[r²SCAN+SOC] HgSSnTe (space group #12): density of states N(E) averaged over approximately E_F ± 0.2 eV = 0.309 states/eV per atom
[r²SCAN+rVV10] C₃PbSi (space group #166): density of states N(E) averaged over approximately E_F ± 0.2 eV = 0.107 states/eV per atom
[r²SCAN] SrRu₂As₂ (strontium ruthenium arsenide) (space group #139): density of states N(E) averaged over approximately E_F ± 0.2 eV = 0.333 states/eV per atom
[r²SCAN] AsB₄N₃ (space group #156), (0001)-plane biaxial strain: -1.2%: density of states N(E) averaged over approximately E_F ± 0.2 eV = 0.174 states/eV per atom, E_strain = 4.756 meV atom⁻¹
[HSE06] B2 NiMn (space group Pm-3m), +4.5% uniaxial strain along [111]: density of states N(E) averaged over approximately E_F ± 0.2 eV = 0.132 states/eV per atom, spin polarization near E_F = 99.78 %, largest single-site spin moment (m_max) = 4.095 μ_B, E_strain = 18.57 meV atom⁻¹, longitudinal stress in uniaxial tension (+) or compression (−) = 10.50 GPa
[r²SCAN+SOC] CdP₃Pb₂SbZn (space group #1), at 8 gigapascals: density of states N(E) averaged over approximately E_F ± 0.2 eV = 0.017 states/eV per atom
[r²SCAN+SOC] W-Ir-Ru compound W₂IrRu (space group #123): density of states N(E) averaged over approximately E_F ± 0.2 eV = 0.717 states/eV per atom, mean Fermi speed = 5.632 10⁵ m/s
[r²SCAN+SOC] Mo2AuC (space group P63/mmc), on the lattice of Nb2AuC: density of states N(E) averaged over approximately E_F ± 0.2 eV = 0.677 states/eV per atom